## L12 Au3Pt
rev-vdW-DF2 results
calculated band gap: 0.00 eV

## hafnium trisulfide, 2D form, biaxial strain ε_∥ = +1.6%
HSE06 results
calculated band gap: 2.07 eV

## Nb2Hf7 (P-6m2)
r²SCAN results
calculated band gap: 0.00 eV

## Sn2NiPtZr2 (R3m)
PBE results
calculated band gap: 0.68 eV

## ordered WSe1.5S0.5, 2D form, biaxial strain ε_∥ = +2%
HSE06 results
calculated band gap: 1.99 eV

## PbSnCu6 (Pmm2)
r²SCAN results
calculated band gap: 0.00 eV

## Ti2CrCN2 (P-3m1), -2.25% biaxial strain in the (11-20) plane, other dimensions held
PBEsol results
calculated band gap: 0.00 eV

## indium nitride, -3.6% biaxial strain parallel to (11-20)
PBEsol results
calculated band gap: 0.00 eV
measured: unstrained InN (P63mc): band gap 0.7 eV (300 K, direct)

## ordered ZnSn0.5Si0.25Ge0.25O3 (R3)
HSE06@PBE results
calculated band gap: 3.26 eV

## Na2Mg5Sn3 (I4/mmm), +2.25% biaxial strain in the (001) plane
PBEsol results
calculated band gap: 0.00 eV

## ordered In0.5AlGa0.5O3 (R3)
HSE06@PBE results
calculated band gap: 5.01 eV

## PtTiSSe3 (P3m1), same cell size and shape as SnPtSSe3
optB88-vdW results
calculated band gap: 0.00 eV